Calculated properties

Within r2SCAN with HSE06 band edges, interstitial Cl in Zn2SnO4 (P4122) (remark: a lower state may be missing) is found to have a highest stable charge of 1 e and a lowest stable charge of -1 e.
Within r²SCAN, a Zn atom (neighbours O at 1.90, 1.92, 2.02 and 2.41 Å; nearest metal In at 3.01 Å; 2.5 Å from the defect) at an O vacancy (charge +2; the missing O was bonded to 2 In and 1 Zn; nearest metals In at 2.2 Å, Zn at 2.5 Å, Ga at 2.9 Å, In at 3.4 Å and Zn at 3.5 Å) in amorphous InGaZnO4 generated with a cooling rate of 3 K/ps (remark: not checked against measurements; a learned potential made the glass; without the cell's charged background, about 0.2 eV higher per unit of positive charge; with the core hole its sign may differ) is found to have an initial-state Zn 1s binding-energy shift (relative to its element's mean in the defect-free film) of 0.87 eV and an initial-state Zn 1s binding-energy shift (relative to the same atom without the defect) of 0.96 eV.
Within LAK, L12 TiPt3 (Pm-3m) (r2SCAN structure) is found to have a ballistic conductance per area (across the (001) plane) of 0.188 ×10¹⁵ S/m², a ballistic conductance per area (across the (110) plane) of 0.202 ×10¹⁵ S/m² and a ballistic conductance per area (across the (111) plane) of 0.205 ×10¹⁵ S/m².
the aqueous reaction SiF(CH3)2(OSiH3) + HF → SiF2(CH3)2 + SiH3(OH) (undissociated molecules at 1 mol/L in pure water, no explicit solvent) was studied in LC-ωPBE-D3(BJ)/SMD//B3LYP-D4 (remark: checked against only a few measurements; the continuum hydrates HF too weakly), where its Gibbs energy of reaction at 25 °C equals -28.6 kJ/mol.
ZrGa2-type Al2Ti (averaged over orientations, single crystal with fully diffuse surfaces, with the a axis shorter than b) was studied in PBEsol + a Boltzmann size-effect model (remark: not checked against measurements; its bulk resistivity comes from a calculation that missed its lab check), where its square-wire resistivity at 295 K (5 nm wide) equals 57.6 μΩ cm, its square-wire resistivity at 295 K (10 nm wide) equals 38.0 μΩ cm, its square-wire resistivity at 295 K (20 nm wide) equals 28.0 μΩ cm and its square-wire resistivity at 295 K (50 nm wide) equals 22.2 μΩ cm.
Within ωB97M-V/SMD//B3LYP-D4 with 12 explicit outer waters and a learned potential's vibrations, the aqueous-phase transformation of octahedral [CdF2(H2O)4] into trigonal bipyramidal [CdF2(H2O)3] (both singlets) (balanced by liquid water) (remark: not checked against measurements; unsure by about 10 kJ/mol) is found to have a standard Gibbs energy change at 25 °C of 22.0 kJ/mol.
Within harmonic transition-state theory on r2SCAN+rVV10//rev-vdW-DF2, Mo(111): cyclo[C(CC)CHCH(O)CHCHCH]* → cyclo[C(CC)CCH(O)CHCHCH]* + H* (remark: the same calculation in rev-vdW-DF2 missed its lab check on barriers) is found to have a log10 of the forward rate constant in s⁻¹ (200 °C) of 6.1, a log10 of the forward rate constant in s⁻¹ (300 °C) of 7.3, a log10 of the forward rate constant in s⁻¹ (400 °C) of 8.2 and a log10 of the backward rate constant in s⁻¹ (300 °C, per site at unit coverages) of 3.2.
breakdown of Ru(PF2)2 already adsorbed on ruthenium (0001) into Ru(PF2)* and PF2* was studied in optB88-vdW//rev-vdW-DF2 (remark: the same calculation in rev-vdW-DF2 missed its lab check; the saddle has no imaginary mode on a rigid slab), where its activation barrier from the adsorbed reactant equals 0.25 eV.
A P_Si-H_i pair in β-Si3N4 (charge -1, spin 1/2, about C1 symmetry) was studied in DD-PBE0 on HSE06 geometries (remark: this charge is never the stable one), where its net spin on all the H atoms equals 0.00 electrons, its net spin on all the N atoms equals 0.31 electrons, its net spin on all the P atoms equals 0.60 electrons and its net spin on all the Si atoms equals 0.09 electrons.
Within HSE, Cl on N's site in wurtzite AlN (P63mc) (charge +1, spin 1/2, about Cs symmetry, nucleus: N with 4 Al at 1.85 to 1.93 Å, 1.85 Å from the atom with the most spin, mean of 2 alike) is found to have an isotropic ¹⁴N hyperfine coupling a of 32.9 MHz, an axial ¹⁴N hyperfine coupling b (A∥ = a + 2b) of 2.34 MHz, a quadrupole coupling eQVzz/h of ¹⁴N of -0.23 MHz, a field-gradient asymmetry η of 0.15, a net spin on the atom (in its Voronoi cell) of 0.057 electrons and a net s spin on the atom (in its PAW sphere) of 0.011 electrons.
Within RPBE//rev-vdW-DF2, the reaction Ta(CH3C(CH2)(CH3)N)(N(CH3)2)3* → Ta(N(CH3)2)3* + CH3C(CH2)(CH3)N* on Si-terminated TaSi2(10-12) (remark: this method puts whole depositions too far uphill) is found to have a reaction energy (each species adsorbed separately) of -1.37 eV.
tetragonal (P42/nmc) ZrO2 doped with Si on 6.25% of the cation sites, plus uncompensated vacancies on 3.12% of the O sites (stress-free, one quasi-random Zr30Si2O62 cell) was studied in HSE06 on r2SCAN+rVV10 geometries (remark: not checked against measurements), where its theoretical band gap (counting any defect levels) equals 2.01 eV.
Within rev-vdW-DF2, Rh(C2H4)Cp adsorbed on Al/Rh-terminated RhAl(110) (remark: this method missed its lab check) is found to have a formation energy (against Rh(s), CH4(g) and H2(g)) of 6.81 eV.
Within r²SCAN, clean, step-free C49 HfSi2(010) surface terminated by Si (cut with its top layer 2.10 Å above the next (Hf) layer, primitive surface cell) (remark: not checked against measurements) is found to have a fraction of electrons reflected into another band of 0.00.
Within r2SCAN + SOC + Boltzmann transport with a constant mean free path, Hf2CoP (P21/m) (r2SCAN structure, axes b < a < c) (remark: the same calculation in r2SCAN missed its lab check) is found to have an ordinary weak-field Hall coefficient at 295 K (negative if electron-like) (averaged over directions) of 0.411 ×10⁻¹⁰ m³/C.
SiHCl3 adsorbed on Si-terminated C54-TiSi2(111) precovered with 8.8 Si per nm² (1.36 nm² cell) was studied in rev-vdW-DF2 (remark: this method missed its lab check on clean surfaces), where its adsorption energy (negative if bound) equals -0.38 eV.
Within rev-vdW-DF2, Co/Si-terminated CoSi2(110) with an adlayer of O atoms (1.21 nm² cell) (remark: the surface itself rearranges) is found to have a work function (9.9 per nm²) of 5.84 eV and a mean Bader charge per adsorbate (9.9 per nm²) of -1.57 e.
a pair of neutral Sr and Ag atoms in vacuum (lowest electronic state found, head-on collision, by centre-of-mass energy) was studied in scalar-relativistic ωB97M-V (remark: not checked against measurements), where its distance of closest approach (at 1000 eV) equals 0.677 Å and its distance of closest approach (at 3000 eV) equals 0.4777 Å.
Within r2SCAN+rVV10, the reaction Al* + 3 F* + 2 HCl(g) → Al vacancy + AlFCl2(g) + 2 HF(g) at a top Al atom (originally bonded to 3 F and 3 O) on fluorinated α-Al2O3(0001) with 10.2 F/nm² (in a rebuilt form of the surface, 1.37 nm² cell) (remark: this method missed its lab check on which materials etch; the starting site has a lower form; the surface has many rebuilt forms, and lower ones may exist) is found to have an overall reaction energy per atom removed of 5.16 eV.
Within r²SCAN, a dangling bond on an N atom bonded to two Si and one Al, near Si3N4/polar-Al0.25Ga0.75N interfaces (1.1 Å into the amorphous Si3N4 from interface 1, the metal face, (0001), of Al0.25Ga0.75N against Si3N4, Fermi level at the VBM of Al0.25Ga0.75N, against H2 molecules) (remark: one site in one model; not checked against measurements) is found to have a formation energy from the H-passivated site (charge -1) of 2.72 eV.
Within r²SCAN, nitrogen incorporated in place of oxygen in an amorphous oxide of In, Ga and Zn in the atomic ratio 1:3:2 (at an O site originally bonded to Ga at 1.84 Å, Zn at 1.89 Å, In at 2.16 Å) (remark: a learned potential made the glass; not checked against measurements, and a related check on crystals missed; a single hole may be bound too weakly; one site in one model; may include the glass's own relaxation) is found to have an effective correlation energy U of 0.82 eV.
nitrogen incorporated in place of oxygen in an amorphous oxide of In, Ga and Zn in the atomic ratio 1:1:4 (at an O site originally bonded to Zn at 1.99 Å, Zn at 2.03 Å, Zn at 2.04 Å, Zn at 2.09 Å) was studied in HSE (remark: a learned potential made the glass; not checked against measurements, and a related check on crystals missed; a single hole may be bound too weakly; one site in one model), where its transition level below conduction band (+1/0) equals 0.92 eV, its transition level below conduction band (0/-1) equals 1.08 eV, its transition level above valence band (+1/0) equals 1.46 eV and its transition level above valence band (0/-1) equals 1.30 eV.
Within RPBE, interstitial C at the Σ7 (321)[-111] symmetric tilt grain boundary in CsCl-type NiAl (1.09 solute atoms per nm²) (remark: not checked against measurements) is found to have a segregation energy from the same sort of site in bulk NiAl (negative if bound) (most stable site) of -1.46 eV.
Al_Ta in an amorphous-Al2O3 stack between TaN(001) electrodes carrying 4.8×10¹⁴ additional O per cm² (in the electrode's outer plane at interface 1, at a site bonded to 5 N + 1 O, 8.0×10¹³ per cm²) was studied in GGA-PBEsol (remark: one site in one model), where its Bader charge of the Al atom equals 2.45 e.